First-principles data

At the r2SCAN level, gallium at the Mo(110)//bcc Ta(110) coincidence interphase boundary (most stable site, one solute atom per 0.63 nm², matched at 9:8 surface cells, rotated by 19.5°, Ta strained by 1.1% and 1.1%) (remark: an idealized interface, with no sites tried inside the Ta; an atom of the conductor has entered the other material) shows a d_min(Ga-Mo) at the Ga solute of 2.59 Å, a d_min(Ga-Ta) at the Ga solute of 2.66 Å, a Bader charge of the Ga solute of -0.74 e and a Voronoi volume V_V of solute Ga of 15.5 Å3.